DFT results

When the reaction Si2Cl6(g) → Si2Cl5* + Cl* (dissociative adsorption) at two bonded surface atoms (bare Si and bare Si) on otherwise H-covered Si(110) (1.25 nm² cell) is calculated with r2SCAN+rVV10, the ΔZPE‡ relative to the adsorbed pre-reaction complex is 0.01 eV, the zero-point energy correction to the transition-state energy relative to the separated reactants is 0.01 eV, the zero-point energy correction to the adsorption energy before reaction is 0.01 eV and the zero-point correction to the reaction energy (from the separated reactants to the product) is 0.04 eV.
When the reaction O-H* + NbF5 → O-NbF4* + HF (first ligand exchange) on α-cristobalite SiO2(101) with 4.9 single silanols per nm² (1.63 nm² cell) is calculated with r2SCAN+rVV10, the ΔZPE‡ relative to the adsorbed pre-reaction complex is -0.03 eV, the zero-point energy correction to the transition-state energy relative to the separated reactants is 0.01 eV, the zero-point energy correction to the adsorption energy before reaction is 0.04 eV and the ΔE_ZPE of reaction, separated products minus separated reactants is -0.08 eV.